{"formula": "(100)-oriented CdHg2SeTe2 surface", "sg": "Cmc2_1", "case": "20.2 Å film", "xc": "DFT-r2SCAN", "ionisation energy [eV]": 5.36}
{"formula": "NiAs-type MgSe", "sg": "P63/mmc", "case": "(10-10) surface, 10.0 Å film", "xc": "DFT (LDA)", "ionisation energy [eV]": 6.28}